DFT results

formula & space group & case & theory & remark & result \\
\hline
product adduct of the vapor-phase abstraction step TaBr$_{5}$ + SiH$_{3}$ → TaBr$_{4}$ + SiH$_{3}$Br & - & doublet & r²SCAN-D4//ωB97X-D3(BJ) & not checked against measurements; strong spin-orbit coupling is left out & relative enthalpy ΔH at 298 K (isolated reactants taken as zero) -100.7 kJ/mol \\
W (110), bare & - & reaction Hf(NMe2)4 → Hf(NMe2)3* + NMe2* (Hf(NMe2)4 = tetrakis(dimethylamido)hafnium) at a full inhibitor layer of ethanethiol (bound by EtSH → C2H5S* + ½ H2; 6.1 per nm²), 1.48 nm² cell, gas at 10 Pa & transition-state theory on optB88-vdW//r²SCAN+rVV10 & not checked against measurements; from a constrained structure, not a true saddle; the final products' energy is unknown; the inhibitors move aside, over an unknown barrier; with estimated vibrations & log10(r$_{net}$ / s⁻¹) per site at 150 °C, competing reactions neglected -47.3; log10(r$_{net}$ / s⁻¹) per site at 250 °C, competing reactions neglected -39.6; log10(r$_{net}$ / s⁻¹) per site at 350 °C, competing reactions neglected -34.4 \\
one extra Zn atom in carbon-doped silicon oxide (SiCOH) with a 1:3 methyl-to-Si ratio & - & charge +2, Fermi level at mid-gap, mean over cells' lowest sites & DD-PBE0 on r²SCAN geometries & not checked against measurements; the glass is a bond-switching model & insertion energy relative to an isolated Zn atom 0.90 eV \\
ZnO (P63mc) with Zr on 6.25% of the Zn sites (2.6×10²¹ cm⁻³) & - & periodic array of neutral dopants, at the undoped r2SCAN lattice, no spin-orbit coupling & DFT-r2SCAN & the same calculation in HSE06 missed its lab check & theoretical electron-induced band gap change in the pristine host (jellium model, equal carrier density) -0.115 eV; upward shift of the absorption onset energy (pristine host, same electron density, uniform neutralising background) 2.667 eV; electron optical effective mass (undoped host, same electron concentration, jellium background) 0.705 mₑ; bare plasma energy of the jellium-doped host at the same electron density 3.22 eV \\
gaseous CH2CCHC(CH2)OH & - & 10 Pa in 100 Pa of N2 & unimolecular rate theory on ωB97M-V//PBE0-D3(BJ) & this method missed its lab check on main-group rates; faster routes may be missing & decadic logarithm of the overall unimolecular decomposition rate by single-step reactions, in s⁻¹, at 100 °C -28.5; decadic logarithm of the overall unimolecular decomposition rate by single-step reactions, in s⁻¹, at 200 °C -19.7; decadic logarithm of the overall unimolecular decomposition rate by single-step reactions, in s⁻¹, at 300 °C -13.8; decadic logarithm of the overall unimolecular decomposition rate by single-step reactions, in s⁻¹, at 400 °C -9.6; temperature where the summed rate of all one-step unimolecular decomposition channels equals 0.01 s⁻¹ 670 °C \\
substitutional N at a site 4.6 Å below the Mo(100) surface & - & N relaxes off the site & RPBE on rescaled rev-vdW-DF2 geometries & the same calculation in rev-vdW-DF2 missed its lab check on pure metals & formation energy of substitutional N at the Mo site relative to NH$_{3}$(g) − 3/2 H$_{2}$(g) and Mo(s) 2.76 eV \\
RuSi & Pm$\bar{3}$m & S$_{i}$ migration, under 1 bar each of H2S and H2, as if the solution stayed dilute and no compound formed & PBEsol + harmonic transition-state theory on rescaled r²SCAN geometries and vibrations & not checked against measurements; the small cell strains the interstitial, raising its energy; the small cell strains the saddle, raising its energy & base-10 logarithm of the permeability in atoms per meter per second at 100 °C -81.4; base-10 logarithm of the permeability in atoms per meter per second at 400 °C -36.3; base-10 logarithm of the permeability in atoms per meter per second at 800 °C -15.3 \\
Mg-doped GaN (P63mc, 2.78% of Ga sites substituted, 1.2×10²¹ cm⁻³) & - & periodic array of neutral dopants, at the undoped r2SCAN lattice, no spin-orbit coupling & LAK on r²SCAN geometries & not checked against measurements & E$_{F}$ depth below E$_{V}$ (undoped host in the RBA, same hole density p) 0.159 eV; DOS at the Fermi level in the rigid-band approximation (undoped host, same hole density) 1.2e+22 per eV per cm³ \\
non-crystalline Al$_{2}$O$_{3}$ carrying 7.2 OH per nm² of surface & - & Cl atom (in Cl2HSi; bonded to Si; one of 2 alike) of reacted SiHCl3 (split into Cl2H2OSi (with OH from the slab, with no bond to the surface) and Cl (on Al)), coverage 0.90 per nm² & r²SCAN ΔSCF on r²SCAN+rVV10 geometries & its lab check passed, but had no case like this; one small patch, and a learned potential made the glass; the surface is metastable, as it has a lower form; other products may be lower & chlorine 2p3/2 ionisation energy referred to the adsorbate-free surface's vacuum level after calibration against a single measured line 205.19 eV \\
α-cristobalite SiO2(101) with 4.9 single silanols per nm² & - & C atom (in a molecule with no bond to the surface; bonded to H and 2 C; one of 2 alike) of intact adsorbed pyrrole, coverage 0.61 per nm² & HSE06 ΔSCF on r²SCAN+rVV10 geometries & not checked against measurements & core-level C 1s binding-energy shift (relative to C bonded to H and 2 C in gaseous pyrrole) 0.00 eV \\
gas-phase electron-impact dissociative ionization IrBr(CO)$_{2}$ + e⁻ → Br⁺ + Ir(CO)$_{2}$ + 2e⁻ & - & - & B2GP-PLYP-D3(BJ)//ωB97X-D3(BJ) & not checked against measurements; includes a large, rough spin-orbit shift & 0 K thermochemical limit for the reaction 15.17 eV \\
an O vacancy in amorphous In-Ga-Zn oxide (In:Ga:Zn = 1:3:6) & - & mean over sites, Fermi level at the conduction band minimum, against ½O2 & HISS & a learned potential made the glass; not checked against measurements; some of its traps are shallow in r2SCAN, and may ionise in a larger cell & charged-state formation energy (q = 0) 4.09 eV \\
two-atom system of uncharged Ga and In in free space & - & lowest electronic state found, spin-unrestricted & scalar-relativistic r²SCAN & spin-contaminated, so the true ground state's may differ & net unpaired electron count at an internuclear distance of 0.35 Å 0.00 \\
gaseous SiMe(OMe)3 & - & name: trimethoxy(methyl)silane & ωB97M-V//ωB97X-D3(BJ) & - & O 2p character of the orbital vacated on vertical ionization 60 %; C 2p character of the orbital vacated on vertical ionization 23 %; H 1s character of the orbital vacated on vertical ionization 12 %; √⟨r²⟩ of the orbital emptied upon vertical ionization 2.1 Å \\
gaseous AlH2(NiPr2) & - & name: (diisopropylamido)dihydridoaluminium & ωB97M-V//ωB97X-D3(BJ) & the ion is at best metastable & Al 3p contribution to the orbital occupied by the extra electron at the optimized anion geometry 66 %; Al 3s contribution to the orbital occupied by the extra electron at the optimized anion geometry 12 %; N 2p contribution to the orbital occupied by the extra electron at the optimized anion geometry 8 %; H 1s contribution to the orbital occupied by the extra electron at the optimized anion geometry 7 %; portion of the geometry-optimised anion's extra-electron orbital falling outside the shells occupied in the free atoms 5 %; RMS radius of the excess-electron orbital in the relaxed anion 2.4 Å \\
two-atom system of uncharged Sb and Ta in free space & - & lowest electronic state found, head-on collision, by centre-of-mass energy & scalar-relativistic PBE0 & not checked against measurements; lacks spin-orbit coupling, which matters here & distance of closest approach r$_{0}$ at E = 1 eV 2.004 Å; distance of closest approach r$_{0}$ at E = 3 eV 1.928 Å; distance of closest approach r$_{0}$ at E = 10 eV 1.767 Å; distance of closest approach r$_{0}$ at E = 30 eV 1.539 Å; distance of closest approach r$_{0}$ at E = 100 eV 1.250 Å \\